{"formula": "Y2AuZn3", "sg": "P4mm", "xc": "GGA-PBEsol", "ρ [g/cm^3]": 8.165, "mean distance to the closest neighbouring atom [Å]": 2.803, "length of lattice vector a [Å]": 3.315, "length of lattice vector c [Å]": 10.56, "average distance from the Zn site to its 10 nearest neighbors [Å]": 2.971}
{"formula": "ReTiSe4", "sg": "Cmmm", "xc": "r²SCAN", "ρ [g/cm^3]": 7.034, "mean distance to the closest neighbouring atom [Å]": 2.481, "length of lattice vector a [Å]": 8.553, "cell parameter along the b axis [Å]": 8.741, "length of lattice vector c [Å]": 3.474, "average distance from the Re site to its 6 nearest neighbors [Å]": 2.490}
{"formula": "ordered Mg0.75Hg0.25Se", "sg": "Pmm2", "xc": "GGA-PBEsol", "ρ [g/cm^3]": 4.562, "mean distance to the closest neighbouring atom [Å]": 2.580, "length of lattice vector a [Å]": 4.254, "cell parameter along the b axis [Å]": 8.460, "length of lattice vector c [Å]": 5.961, "average distance from the Mg site to its 4 nearest neighbors [Å]": 2.571}
{"formula": "Li2CuBiS4", "sg": "I-42m", "xc": "r²SCAN", "ρ [g/cm^3]": 4.024, "mean distance to the closest neighbouring atom [Å]": 2.349, "length of lattice vector a [Å]": 5.504, "length of lattice vector c [Å]": 11.30, "average distance from the Bi site to its 4 nearest neighbors [Å]": 2.521}
{"formula": "NbVNi8", "sg": "Pmmm", "xc": "r²SCAN", "ρ [g/cm^3]": 8.951, "mean distance to the closest neighbouring atom [Å]": 2.453, "length of lattice vector a [Å]": 2.537, "cell parameter along the b axis [Å]": 3.524, "length of lattice vector c [Å]": 12.73, "average distance from the Nb site to its 12 nearest neighbors [Å]": 2.615}
{"formula": "SrAg2C2O6", "sg": "P-3", "xc": "r2SCAN+rVV10", "ρ [g/cm^3]": 4.603, "mean distance to the closest neighbouring atom [Å]": 1.581, "length of lattice vector a [Å]": 5.460, "length of lattice vector c [Å]": 5.915, "average distance from the Sr site to its 6 nearest neighbors [Å]": 2.478}
{"formula": "VPt4Se10", "sg": "C2/m", "xc": "r2SCAN+rVV10", "ρ [g/cm^3]": 8.522, "mean distance to the closest neighbouring atom [Å]": 2.515, "length of lattice vector a [Å]": 12.50, "cell parameter along the b axis [Å]": 3.691, "length of lattice vector c [Å]": 13.88, "β (conventional cell) [degrees]": 99.25}
{"formula": "CoSnF6", "sg": "I4/m", "case": "spins alternating (001) planes", "xc": "GGA-PBEsol", "ρ [g/cm^3]": 4.044, "mean distance to the closest neighbouring atom [Å]": 1.984}
{"formula": "Ni3Ag2In", "sg": "C2", "xc": "GGA-PBEsol", "ρ [g/cm^3]": 10.06, "mean distance to the closest neighbouring atom [Å]": 2.604, "length of lattice vector a [Å]": 8.236, "cell parameter along the b axis [Å]": 4.568, "length of lattice vector c [Å]": 5.188, "β (conventional cell) [degrees]": 121.0}
{"formula": "Os4Pd5", "sg": "I4/mmm", "xc": "r²SCAN", "ρ [g/cm^3]": 16.42, "mean distance to the closest neighbouring atom [Å]": 2.627, "length of lattice vector a [Å]": 8.268, "length of lattice vector c [Å]": 3.825, "average distance from the Pd site to its 12 nearest neighbors [Å]": 2.765}
{"formula": "ScTi2N3", "sg": "P-3m1", "xc": "r²SCAN", "ρ [g/cm^3]": 5.047, "mean distance to the closest neighbouring atom [Å]": 2.143, "length of lattice vector a [Å]": 3.051, "length of lattice vector c [Å]": 7.459, "average distance from the Ti site to its 6 nearest neighbors [Å]": 2.132}
{"formula": "InGa4AlAs6", "sg": "Pmm2", "xc": "HSE", "ρ [g/cm^3]": 5.071, "mean distance to the closest neighbouring atom [Å]": 2.477, "length of lattice vector a [Å]": 4.061, "cell parameter along the b axis [Å]": 4.064, "length of lattice vector c [Å]": 17.27, "average distance from the As site to its 4 nearest neighbors [Å]": 2.490}
{"formula": "Ca2ScTaO6", "sg": "P4/mmm", "xc": "r²SCAN", "ρ [g/cm^3]": 5.162, "mean distance to the closest neighbouring atom [Å]": 2.107, "length of lattice vector a [Å]": 4.000, "length of lattice vector c [Å]": 8.085, "average distance from the Ca site to its 12 nearest neighbors [Å]": 2.854}
{"formula": "RbKNaAs", "sg": "P63mc", "xc": "r²SCAN", "ρ [g/cm^3]": 2.705, "mean distance to the closest neighbouring atom [Å]": 3.327, "length of lattice vector a [Å]": 5.371, "length of lattice vector c [Å]": 10.94, "average distance from the As site to its 3 nearest neighbors [Å]": 3.101}
{"formula": "Zn3Hg3S4Te2", "sg": "P3m1", "xc": "r²SCAN", "ρ [g/cm^3]": 6.390, "mean distance to the closest neighbouring atom [Å]": 2.490, "length of lattice vector a [Å]": 4.117, "length of lattice vector c [Å]": 20.91, "average distance from the Zn site to its 4 nearest neighbors [Å]": 2.481}
{"formula": "AgCu2", "sg": "Cmcm", "xc": "r²SCAN", "ρ [g/cm^3]": 9.648, "mean distance to the closest neighbouring atom [Å]": 2.535, "length of lattice vector a [Å]": 8.624, "cell parameter along the b axis [Å]": 4.392, "length of lattice vector c [Å]": 4.271, "average distance from the Ag site to its 12 nearest neighbors [Å]": 2.723}
{"formula": "Sc2Sn2O7", "sg": "Fd-3m", "xc": "r²SCAN", "ρ [g/cm^3]": 5.614, "mean distance to the closest neighbouring atom [Å]": 2.078, "length of lattice vector a [Å]": 10.13, "average distance from the Sn site to its 6 nearest neighbors [Å]": 2.035}
{"formula": "Zn2PbSe4", "sg": "I-42m", "xc": "GGA-PBEsol", "ρ [g/cm^3]": 6.161, "mean distance to the closest neighbouring atom [Å]": 2.483, "length of lattice vector a [Å]": 5.517, "length of lattice vector c [Å]": 11.58, "average distance from the Pb site to its 4 nearest neighbors [Å]": 2.691}
{"formula": "WCo6Al5", "sg": "Cmmm", "case": "spins alternating (001) planes", "xc": "GGA-PBEsol", "ρ [g/cm^3]": 7.973, "mean distance to the closest neighbouring atom [Å]": 2.464}
{"formula": "TiSe2", "sg": "P63mc", "case": "at 4 GPa", "xc": "r2SCAN+D3(BJ)", "ρ [g/cm^3]": 5.600, "mean distance to the closest neighbouring atom [Å]": 2.520, "shortest distance between titanium and a neighbouring atom [Å]": 2.517, "measured": "TiSe2 (hexagonal, P-3m1) at ambient pressure: density = 5.26 g/cm³"}
{"formula": "LaPdAs", "sg": "I41md", "xc": "r²SCAN", "ρ [g/cm^3]": 7.787, "mean distance to the closest neighbouring atom [Å]": 2.736, "length of lattice vector a [Å]": 4.224, "length of lattice vector c [Å]": 15.31, "average distance from the Pd site to its 3 nearest neighbors [Å]": 2.496}
{"formula": "Nb2MoAl", "sg": "P42/mmc", "xc": "r²SCAN", "ρ [g/cm^3]": 7.613, "mean distance to the closest neighbouring atom [Å]": 2.771, "length of lattice vector a [Å]": 6.489, "length of lattice vector c [Å]": 6.398}
{"formula": "VCo3Se6", "sg": "R-3", "xc": "r²SCAN", "ρ [g/cm^3]": 6.518, "mean distance to the closest neighbouring atom [Å]": 2.401, "length of lattice vector a [Å]": 6.161, "length of lattice vector c [Å]": 16.31, "average distance from the Co site to its 6 nearest neighbors [Å]": 2.394}
{"formula": "La2Pd2Sn", "sg": "P4/mbm", "xc": "GGA-PBEsol", "ρ [g/cm^3]": 8.498, "mean distance to the closest neighbouring atom [Å]": 2.898, "length of lattice vector a [Å]": 7.792, "length of lattice vector c [Å]": 3.923, "average distance from the La site to its 6 nearest neighbors [Å]": 3.041}
{"formula": "TaFeAgO6", "sg": "P312", "xc": "r²SCAN", "ρ [g/cm^3]": 7.100, "mean distance to the closest neighbouring atom [Å]": 1.919, "length of lattice vector a [Å]": 5.062, "length of lattice vector c [Å]": 4.644, "average distance from the Fe site to its 6 nearest neighbors [Å]": 1.863}
{"formula": "ordered Hf0.5Zr0.5VN2", "sg": "P3m1", "xc": "rev-vdW-DF2", "ρ [g/cm^3]": 7.015, "mean distance to the closest neighbouring atom [Å]": 2.030, "length of lattice vector a [Å]": 3.126, "length of lattice vector c [Å]": 11.96, "average distance from the V site to its 3 nearest neighbors [Å]": 1.926}
{"formula": "CuSn3O4", "sg": "P4mm", "xc": "r2SCAN+rVV10", "ρ [g/cm^3]": 6.187, "mean distance to the closest neighbouring atom [Å]": 2.111, "length of lattice vector a [Å]": 3.797, "length of lattice vector c [Å]": 18.00, "average distance from the Cu site to its 4 nearest neighbors [Å]": 1.934}
{"formula": "BaRh2Sn", "sg": "P63/mmc", "xc": "r²SCAN", "ρ [g/cm^3]": 7.577, "mean distance to the closest neighbouring atom [Å]": 2.791, "length of lattice vector a [Å]": 4.570, "shortest distance between rhodium and a neighbouring atom [Å]": 2.664}
{"formula": "Hf2Ir2Co2InZn", "sg": "P-4m2", "xc": "r²SCAN", "ρ [g/cm^3]": 13.71, "mean distance to the closest neighbouring atom [Å]": 2.694, "length of lattice vector a [Å]": 4.548, "length of lattice vector c [Å]": 6.087, "average distance from the Zn site to its 14 nearest neighbors [Å]": 2.910}
{"formula": "ordered Ba0.5Sr0.5Ca2PBi", "sg": "I4mm", "xc": "HSE", "ρ [g/cm^3]": 3.889, "mean distance to the closest neighbouring atom [Å]": 2.922, "length of lattice vector a [Å]": 7.582, "length of lattice vector c [Å]": 12.85, "average distance from the Bi site to its 4 nearest neighbors [Å]": 3.376}
{"formula": "NaFeS2", "sg": "I-42d", "xc": "HSE", "ρ [g/cm^3]": 2.541, "mean distance to the closest neighbouring atom [Å]": 2.393, "length of lattice vector a [Å]": 6.174, "length of lattice vector c [Å]": 9.803, "average distance from the Na site to its 4 nearest neighbors [Å]": 2.796}
{"formula": "BaYSi4", "sg": "P6/mmm", "xc": "r²SCAN", "ρ [g/cm^3]": 4.259, "mean distance to the closest neighbouring atom [Å]": 2.655, "length of lattice vector a [Å]": 4.095, "length of lattice vector c [Å]": 18.18, "average distance from the Y site to its 12 nearest neighbors [Å]": 3.098}